Calculated properties

PBEsol run on AlIrLiTa in F4̄3m, #216 finished: incompressibility = 191 GPa
HSE06 run on CdCuY in I4mm, #107 finished: incompressibility = 65 GPa
LDA run on BrHgLiS in P3m1, #156 finished: incompressibility = 41 GPa
PET-MAD-S 1.6 (machine-learned potential) run on F₆HgLiRb in P312, #149 finished: incompressibility = 27 GPa
PBEsol run on Ba₂CaS₃ in P3̄m1, #164 finished: incompressibility = 50 GPa
PBEsol run on AuGaMg₂Pt in C2/c, #15 finished: incompressibility = 100 GPa
PET-OMat-S+D3(BJ) (machine-learned potential) run on Al₃As₅B₂ in Imm2, #44 finished: incompressibility = 90 GPa
MACE-MPA-0 (machine-learned potential) run on In₂Rh₃Ti in P4/mmm, #123 finished: incompressibility = 134 GPa
PBEsol run on CaCu₃ in R3̄m, #166 finished: incompressibility = 65 GPa
PBEsol run on Ag₄InLa in F4̄3m, #216 finished: incompressibility = 92 GPa
MACE-MPA-0 (machine-learned potential) run on H₂RbSi in C2, #5 finished: incompressibility = 12 GPa
PET-OMat-S (machine-learned potential) run on AgCa₂Sr in P4mm, #99 finished: incompressibility = 19 GPa
PBEsol run on GeHgLi₂S₂Te₂ in C2, #5 finished: incompressibility = 35 GPa
MACE-MPA-0+D3(BJ) (machine-learned potential) run on Sb2OSe2 in C2/m finished: incompressibility = 26 GPa
PBEsol run on BaCd₂PtSi in I4mm, #107 finished: incompressibility = 70 GPa
PBEsol run on AuLiMgTi in F4̄3m, #216 finished: incompressibility = 93 GPa